Simulation summary

tetragonal KGe₂AsTe (space group No. 77); HSE06; computed band gap 0.59 eV
monoclinic SrWON₂ (space group No. 7); r²SCANh; formation energy -1.57 eV per atom
trigonal radium barium palladium telluride Ra₇BaPd₂Te₂ (space group No. 156); r²SCAN+rVV10; magnetic moment 0.00 μB per atom
cubic ordered Mg₀.₂₅Cd₀.₇₅Se (space group No. 215); AMSET without the carriers' screening of phonons (r²SCAN's bands fitted to HSE06's, with spin-orbit coupling); share of polar phonons in the pure crystal's scattering of holes at 600 K 95 %; ratio of the best axis's peak power factor with holes at 600 K by AMSET to the worst axis's at that doping 1.0; peak power factor with holes at 600 K by AMSET along the best axis 8.7 μW/(cm K²); conductivity with 10¹⁹ holes per cm³ at 600 K by AMSET 12 S/cm; mobility with 10¹⁹ holes per cm³ at 600 K by AMSET 8 cm²/(V s)
hexagonal yttrium aluminum silicide Y₃Al₅Si (space group No. 189); PBEsol; shear modulus 51 GPa; Young's modulus 124 GPa
rhombohedral copper cobalt rhodium oxide Cu₄Co₃RhO₈ (space group No. 166); r²SCAN+U; magnetic moment 0.00 μB per atom
monoclinic magnesium ruthenium osmium boride Mg₈Ru₅Os₃B₃₂ (space group No. 6), gap: HSE06, wavelength: 193, period: 100, width: 30, height: 150; Meep, on r²SCAN; wire-grid extinction ratio at 193 nm 25.6 dB; wire-grid transmittance at 193 nm 28 %
tetragonal InTe; r²SCAN+rVV10; formation energy -0.37 eV per atom; vs expt.: formation enthalpy -17.2 kcal/mol (298 K)
cubic Cu₆Sn₄Si₆P₁₂S (space group No. 217); r2SCAN; volume 18.7 Å³ per atom
rhombohedral CrSiS₃ (space group No. 148), temperature: 300; Boltzmann equation in r²SCAN+rVV10; mean width of the phonons, as a share of their frequency, at 300 K by the Boltzmann equation in r2SCAN 0.39 %; share of the lattice thermal conductivity that is tunnelling between modes at 300 K by the Boltzmann equation in r2SCAN 0.49 %
trigonal sodium cadmium tin oxide Na₂Cd₃SnO₆ (112̄4) surface (space group No. 151); r2SCAN; surface energy 0.74 J/m²
orthorhombic Hg₂GeTe₄ (space group No. 19); r²SCAN+rVV10; density 7.09 g/cm³; energy above competing phases 31 meV/atom; cohesive energy 2.32 eV/atom
Cs6Cr7Te10 (space group Amm2); r2SCAN; volume 38.1 Å³ per atom
Sc3TiN4 (space group Pm-3m), element: Ti; r²SCAN, harmonic; lowest optical phonon at Γ (negative if imaginary) by r2SCAN 224 cm⁻¹; highest phonon at Γ without the LO shift by r2SCAN 578 cm⁻¹; lowest phonon among the waves that double the cell (negative if imaginary) by r2SCAN 171 cm⁻¹; most imaginary phonon (negative, or 0 if there is none) by r2SCAN 0 cm⁻¹; top of the phonon spectrum by r2SCAN 673 cm⁻¹; mean phonon frequency by r2SCAN 389 cm⁻¹
FeCoGe2 (space group P21), (001) surface; r2SCAN; surface energy 1.24 J/m²
trigonal cesium gold sulfide CsAu₃S₂ (space group No. 164), temperature: 900, bands: hse06, carriers: holes, doping: 19; perturbation theory (r²SCAN); electronic permittivity, as AMSET was given it 5.0
monoclinic Mo₃Te₂Se₄ (space group No. 15), temperature: 900, bands: hse06, carriers: electrons, doping: 19; phonons at Γ and the response to a field (r²SCAN+rVV10); static permittivity, as AMSET was given it 14.3; polar phonon's effective energy 30 meV
triclinic Pt₄Ge₃Sb₂Te₃ (space group No. 1); HSE06; computed least direct gap 0.61 eV
tetragonal strontium rhodium oxide Sr₂RhO₄ (space group No. 142); r2SCAN; computed band gap 0.00 eV
cubic BaSbO₃ (space group No. 225); the Bethe-Salpeter equation (on r²SCAN's bands, from G0W0's gap); computed photon energy of the first bright exciton (counted from G0W0's gap) 2.82 eV
rhombohedral Sr₂MgTeO₆ (101̄4) surface (space group No. 148); r2SCAN; surface energy 1.36 J/m²
HfTiSnO6 (space group P42nm); r2SCAN; volume 11.7 Å³ per atom
orthorhombic barium iron nitride BaFeN₃ (space group No. 63); r2SCAN; density 5.15 g/cm³; energy above competing phases -72 meV/atom; cohesive energy 4.75 eV/atom
LiOsPt (space group P3m1); r2SCAN; volume 13.9 Å³ per atom